DFT results

Crystal  Space group  Case  Functional  Remark  Work function [eV]
Ir2ZnGa  P4/mmm  (110) surface, 12.7 Å film  HSE06  -  4.96
SrNiSi$_3$(100)  I4mm  10.4-Å-thick slab  MGGAC  -  3.74
IrRh$_2$Ni$_2$Al$_5$(110)  P4/mmm  4.2-Å-thick slab  r²SCAN  -  4.87
Ta$_3$Mo$_3$S$_5$NSe$_6$  -  nanosheet, distant dopant pair  r2SCAN+SOC  doubtful  5.95
IrB(11$\bar{2}$0)  P$\bar{6}$m2  13.6-Å-thick slab  HSE06  -  5.42
Hf$_2$ZrTiN$_4$(11$\bar{2}$0)  R$\bar{3}$m  6.3-Å-thick slab  r²SCAN  -  3.20
ZrRhAs(010)  Pnma  5.9-Å-thick slab  HSE06  -  4.15
HfZr$_4$N(110)  P$\bar{1}$  11.1-Å-thick slab  r²SCAN  -  3.58
Ta$_5$W$_2$(0001)  R$\bar{3}$m  6.5-Å-thick slab  HSE06  -  3.65
Y$_2$IrSi$_2$  -  (100) slab, approximately 13 Å thick, indexed in the ordered unit cell, with Sc on the outermost Y sites  HSE06  -  3.89
Ca$_3$PdIn$_3$Ge$_2$(10$\bar{1}$0)  P$\bar{6}$2m  6.3-Å-thick slab  GAM  -  3.36
Ca$_2$Au$_2$Al  -  (100) slab, approximately 15 Å thick, indexed in the ordered unit cell, with Hg on the outermost Au sites  N12  -  2.47
Ti6CN2O3  C2/m  (100) surface, 6.4 Å film  PBEsol  -  2.47
Y$_2$ZrZn$_3$(10$\bar{1}$0)  P$\bar{3}$m1  12.6-Å-thick slab  AM05  -  2.26
Mo4Cr5  I4/mmm  (110) surface, 12.6 Å film  HSEsol  -  4.91
Zr$_2$Co$_3$Al(10$\bar{1}$0)  P6$_3$/mmc  13.1-Å-thick slab  LDA  -  4.02
L1₂-ordered Pd$_3$Ag(111)  -  4.5-Å-thick slab  PBEsol  -  5.21
Mg4CuO5  I4/mmm  (110) surface, 6.3 Å film  r²SCAN  -  3.55
Y$_4$Au$_3$Zn(110)  P4/mmm  12.6-Å-thick slab  vdW-DF-cx  -  2.85
V$_5$Ge(010)  Cmmm  12.2-Å-thick slab  r²SCAN  -  4.93
CoNiCu$_3$(110)  I4mm  3.5-Å-thick slab  HSE06  doubtful: the cells may be in different spin or electronic states, so their differences needn't come from the stated change  4.59
FePd$_2$O$_6$  P$\bar{3}$1m  nanosheet, layer count 3  rVV10  doubtful  7.12
Ti6Sn2O  Fm-3m  (111) surface, 14.3 Å film  BEEF-vdW  -  4.39
Cr$_3$N$_2$(0001)  R$\bar{3}$c  7.1-Å-thick slab  HSE06  -  5.67